Computed values

According to r2SCAN, the (1 0 0) CoCrP surface (space group Pnma) has an E_surf of 1.96 J/m2.